Calculated properties

With r2SCAN+rVV10 with HSE06 band edges, we obtain for cubic ScAl3(100) on orthorhombic SiSe2(110) (remark: this method failed a lab check: a barrier's change between two metals on one substrate) an E_c − E_F at the interface of 0.19 eV and an E_F − E_v at the interface of 2.46 eV.

With r2SCAN with hybrid band edges, we obtain for amorphous Al0.6Ta0.4O1.9 on 4H-SiC (remark: a learned potential made the glass; this method failed a lab check: barrier for electrons) a conduction band offset (barrier for electrons) of 0.766 eV.